Q: What does r2SCAN give for VInO3 (space group P63/mmc) (fixed VGaO3 cell)?
A: The electronic DOS in a window of about ±0.2 eV centered on the Fermi energy is 0.746 states/eV per atom, the spin polarization around the Fermi energy is 100 % and the maximum local spin moment is 1.943 μ_B.

Q: What does r2SCAN give for GaCoF6 (space group R-3) (uniaxial strain ∥ [0001]: -0.75%)?
A: The mean atomic volume is 11.6 Å³ per atom.

Task: estimate the HSE12s result for TiNiAl6 (space group C2/m) (C2/m ordered phase, 83% dissimilar pairs) (remark: doubtful: it includes the strain energy of another functional's geometry).
Answer: ΔE relative to the C2/m ordered structure (50% unlike pairs) 4.249 meV/atom

Q: What does PBEsol give for Sr2FeCuP2 (space group P-6m2) (remark: not the ground state)?
A: The bulk modulus B is 71 GPa.

Q: What does rev-vdW-DF2 give for WSnS4 (space group Pmmn)?
A: The mean atomic volume is 21.0 Å³ per atom.

Q: What does r2SCAN-L give for YTiF6 (space group Fm-3m)?
A: The electronic DOS in a window of about ±0.2 eV centered on the Fermi energy is 0.936 states/eV per atom, the spin polarization around the Fermi energy is 100 % and the maximum local spin moment is 0.895 μ_B.

Task: estimate the r2SCAN result for YTaO4 (space group Cmc21) (-1.5% uniaxial strain along [001]).
Answer: calculated electronic band gap 4.08 eV
Experimentally, unstrained YTaO4 (phase not stated) has an optical gap of 5.0 eV (luminescence excitation spectrum).

Task: estimate the G0W0+BSE result for 4H-ZnS (space group P63mc) (ε_biax = +1% in the (11-20) plane).
Answer: R(589 nm) 19.27 % and real refractive index (589 nm) 2.565
As measured, unstrained ZnS (phase not stated) has a refractive index of 2.356 (298 K).

Q: What does PBEsol give for CsICl6 (space group R-3) (ε_biax = -1.5% in the (0001) plane)?
A: The mean atomic volume is 29.3 Å³ per atom.

Q: What does PBEsol give for Y4AgZn (space group P4/mmm)?
A: The enthalpy of formation is -0.21 eV/atom.

Task: estimate the r2SCAN result for VFe4AlSi2 (space group R-3m) (R-3m ordered phase, 50% dissimilar pairs).
Answer: enthalpy of formation -0.32 eV/atom

Task: estimate the PET-OMat-S (machine-learned potential) result for Ti7MnB8 (space group Cm).
Answer: bulk modulus B 183 GPa

Task: estimate the rev-vdW-DF2 result for W2Sn3S6Se4 (space group P3m1).
Answer: enthalpy of formation -0.37 eV/atom

Q: What does M06 give for AuIn5S4Se4 (space group P-42m)?
A: The calculated electronic band gap is 1.70 eV.

Q: What does HSE06 give for tetragonal YNbO4 (+2% equibiaxial strain in (001), other strain components zero)?
A: The calculated direct gap Eg,dir is 5.531 eV and the median optical transition energy is 9.681 eV.
When unstrained YNbO4 (C2/c) is measured, the band gap is 4.1 eV.

Task: estimate the r2SCAN result for rhombohedral BiAlO3 (uniaxial strain ∥ [11-20]: -2.4%) (remark: doubtful).
Answer: mh* (harmonic average over directions) 1.627 m_e